With rev-vdW-DF2, we obtain for the surface reaction CH₃N(CH)CH₂CN(CH₃)CH₃_ads → CH₃N(C)CH₂CN(CH₃)CH₃_ads + H_ads on single-crystal Ni(111) a d(C–H) at the transition state for the bond being cleaved of 1.57 angstrom, a magnitude of the imaginary vibrational wavenumber at the saddle point, slab kept rigid of 708 1/cm, a total net Bader charge of the adsorbed species in the TS geometry of -0.53 e and a zero-point energy correction to the forward activation energy of -0.14 eV.
Calculations on the reaction CH3CH2OH* → CH2CH2OH* + H* on Co(0001) with rev-vdW-DF2 yield a d(C–H) at the transition state for the bond being cleaved of 1.55 angstrom, a magnitude of the imaginary vibrational wavenumber at the saddle point, slab kept rigid of 918 1/cm, a total net Bader charge of the adsorbed species in the TS geometry of -0.23 e and a zero-point energy correction to the forward activation energy of -0.16 eV.
Calculations on the decomposition of CH₃CH₂CH₂* into CH₃CH₂CH* and H* over Ni/Si-terminated NiSi(010) (lattice constants ordered b < a < c) with rev-vdW-DF2 yield a d(C–H) at the transition state for the bond being cleaved of 1.96 angstrom, a magnitude of the imaginary vibrational wavenumber at the saddle point, slab kept rigid of 552 1/cm, a total net Bader charge of the adsorbed species in the TS geometry of -1.20 e and a zero-point energy correction to the forward activation energy of -0.19 eV.
With rev-vdW-DF2, we obtain for the surface reaction CH₂C(O)CHC(C)O* + O* ⟶ CHC(O)CHC(C)O* + OH* on the Mo(111) slab a d(C–H) at the transition state for the bond being cleaved of 1.45 angstrom, a H-O bond length in the transition state (forming bond) of 1.22 angstrom, a magnitude of the imaginary vibrational wavenumber at the saddle point, slab kept rigid of 1364 1/cm, a total net Bader charge of the adsorbed species in the TS geometry of -3.49 e and a zero-point energy correction to the forward activation energy of -0.15 eV.
Calculations on the surface reaction CH₃C(O)NCH₂_ads → CH₃C(O)NCH_ads + H_ads on single-crystal Rh(111) with rev-vdW-DF2 yield a d(C–H) at the transition state for the bond being cleaved of 1.51 angstrom, a magnitude of the imaginary vibrational wavenumber at the saddle point, slab kept rigid of 789 1/cm, a total net Bader charge of the adsorbed species in the TS geometry of -0.45 e and a zero-point energy correction to the forward activation energy of -0.15 eV.
With rev-vdW-DF2, we obtain for the reaction chd* → cyclo[CH2CHCHCHCHCH]* + H* on Si-terminated tetragonal WSi2(112) (chd: 1,3-cyclohexadiene) a d(C–H) at the transition state for the bond being cleaved of 1.44 angstrom, a magnitude of the imaginary vibrational wavenumber at the saddle point, slab kept rigid of 945 1/cm, a total net Bader charge of the adsorbed species in the TS geometry of -0.66 e and a zero-point energy correction to the forward activation energy of -0.19 eV.
With rev-vdW-DF2, we obtain for CH₂CHCH₂* dissociation to CH₂CHCH* + H* on the RhAl(110) surface exposing both Al and Rh a d(C–H) at the transition state for the bond being cleaved of 1.65 angstrom, a magnitude of the imaginary vibrational wavenumber at the saddle point, slab kept rigid of 786 1/cm, a total net Bader charge of the adsorbed species in the TS geometry of -0.79 e and a zero-point energy correction to the forward activation energy of -0.17 eV.
With rev-vdW-DF2, we obtain for the surface reaction C₂H₂* + O* ⟶ CHC* + OH* on the Ru(101̄5) slab a d(C–H) at the transition state for the bond being cleaved of 1.42 angstrom, a H-O bond length in the transition state (forming bond) of 1.20 angstrom, a magnitude of the imaginary vibrational wavenumber at the saddle point, slab kept rigid of 1449 1/cm, a total net Bader charge of the adsorbed species in the TS geometry of -1.38 e and a zero-point energy correction to the forward activation energy of -0.08 eV.
With rev-vdW-DF2, we obtain for the surface reaction CCH₂CH₂C* + O* ⟶ CCH₂CHC* + OH* on the Ir(211) slab a d(C–H) at the transition state for the bond being cleaved of 1.50 angstrom, a H-O bond length in the transition state (forming bond) of 1.17 angstrom, a magnitude of the imaginary vibrational wavenumber at the saddle point, slab kept rigid of 1338 1/cm, a total net Bader charge of the adsorbed species in the TS geometry of -1.02 e and a zero-point energy correction to the forward activation energy of -0.17 eV.
Calculations on the surface reaction CH₃C(CH)OH_ads → CH₂C(CH)OH_ads + H_ads on single-crystal Pt(111) with rev-vdW-DF2 yield a d(C–H) at the transition state for the bond being cleaved of 1.50 angstrom, a magnitude of the imaginary vibrational wavenumber at the saddle point, slab kept rigid of 774 1/cm, a total net Bader charge of the adsorbed species in the TS geometry of 0.14 e and a zero-point energy correction to the forward activation energy of -0.13 eV.
Calculations on the reaction Ni(acac)2* → Ni(CH3C(O)CC(CH3)O)(acac)* + H* on Al/Ni-terminated NiAl(110) precovered with 2.4 CH3 per nm² (1.64 nm² cell, acac: acetylacetonate) with rev-vdW-DF2 yield a d(C–H) at the transition state for the bond being cleaved of 1.55 angstrom, a magnitude of the imaginary vibrational wavenumber at the saddle point, slab kept rigid of 857 1/cm, a total net Bader charge of the adsorbed species in the TS geometry of -1.51 e and a zero-point energy correction to the forward activation energy of -0.13 eV.
Calculations on the dissociation of CH₂* into CH* and H* on Si-terminated hexagonal MoSi₂(101̄1) with rev-vdW-DF2 yield a d(C–H) at the transition state for the bond being cleaved of 1.60 angstrom, a magnitude of the imaginary vibrational wavenumber at the saddle point, slab kept rigid of 1044 1/cm, a total net Bader charge of the adsorbed species in the TS geometry of -1.53 e and a zero-point energy correction to the forward activation energy of -0.15 eV.
With rev-vdW-DF2, we obtain for the reaction CH3C(CH2)CH2* → CH3C(CH)CH2* + H* on Al/Sc-terminated Al3Sc(111) a d(C–H) at the transition state for the bond being cleaved of 1.43 angstrom, a magnitude of the imaginary vibrational wavenumber at the saddle point, slab kept rigid of 688 1/cm, a total net Bader charge of the adsorbed species in the TS geometry of -1.79 e and a zero-point energy correction to the forward activation energy of -0.18 eV.
With rev-vdW-DF2, we obtain for the reaction CH3C(O)CHCCH* → CH2C(O)CHCCH* + H* on Al/Ir-terminated IrAl(110) a d(C–H) at the transition state for the bond being cleaved of 1.53 angstrom, a magnitude of the imaginary vibrational wavenumber at the saddle point, slab kept rigid of 614 1/cm, a total net Bader charge of the adsorbed species in the TS geometry of -1.51 e and a zero-point energy correction to the forward activation energy of -0.19 eV.
Calculations on H atom transfer from adsorbed CH₃CH₂CHC to the Al-terminated RuAl(100) surface, leaving CH₃CHCHC* with rev-vdW-DF2 yield a d(C–H) at the transition state for the bond being cleaved of 1.84 angstrom, a magnitude of the imaginary vibrational wavenumber at the saddle point, slab kept rigid of 381 1/cm, a total net Bader charge of the adsorbed species in the TS geometry of -1.94 e and a zero-point energy correction to the forward activation energy of -0.16 eV.
Calculations on H atom transfer from adsorbed CH₃CH₂CH₂CH₂ to the Si-terminated CoSi₂(111) surface, leaving CH₃CH₂CH₂CH* with rev-vdW-DF2 yield a d(C–H) at the transition state for the bond being cleaved of 1.74 angstrom, a magnitude of the imaginary vibrational wavenumber at the saddle point, slab kept rigid of 595 1/cm, a total net Bader charge of the adsorbed species in the TS geometry of -0.88 e and a zero-point energy correction to the forward activation energy of -0.15 eV.
Calculations on the reaction Cu(acac)* + O* → Cu(CH3C(O)CHC(CH2)O)* + OH* on Cu(111) (acac: acetylacetonate) with rev-vdW-DF2 yield a d(C–H) at the transition state for the bond being cleaved of 1.42 angstrom, a H-O bond length in the transition state (forming bond) of 1.19 angstrom, a magnitude of the imaginary vibrational wavenumber at the saddle point, slab kept rigid of 1060 1/cm, a total net Bader charge of the adsorbed species in the TS geometry of -1.10 e and a zero-point energy correction to the forward activation energy of -0.16 eV.
Calculations on CH₃CH* dissociation to CH₃C* + H* on the CoSi(100) surface exposing both Co and Si with rev-vdW-DF2 yield a d(C–H) at the transition state for the bond being cleaved of 1.63 angstrom, a magnitude of the imaginary vibrational wavenumber at the saddle point, slab kept rigid of 600 1/cm, a total net Bader charge of the adsorbed species in the TS geometry of -0.95 e and a zero-point energy correction to the forward activation energy of -0.11 eV.